Computed values

K2PaSb2Se6 (space group C2/m) / r2SCAN+rVV10 / magnitude of the spin contribution to the protactinium magnetic moment in the presence of SOC 0.89 Bohr magnetons
rubidium plutonium hafnium telluride (Rb₃Pu₂HfTe₆) (space group C2/m) / r2SCAN+rVV10 / magnitude of the spin contribution to the plutonium magnetic moment in the presence of SOC 5.00 Bohr magnetons / magnitude of the spin contribution to the hafnium magnetic moment in the presence of SOC 0.17 Bohr magnetons / spin contribution to the total magnetic moment with SOC 10.69 μB per formula unit
PbPu(HF2)2F4 (space group C2/m) / r2SCAN / magnitude of the spin contribution to the plutonium magnetic moment in the presence of SOC 3.35 Bohr magnetons / spin contribution to the total magnetic moment with SOC 3.85 μB per formula unit
radium zinc plutonium oxide (Ra₂ZnPuO₆) (space group Fm3̄m) / r2SCAN / magnitude of the spin contribution to the plutonium magnetic moment in the presence of SOC 1.89 Bohr magnetons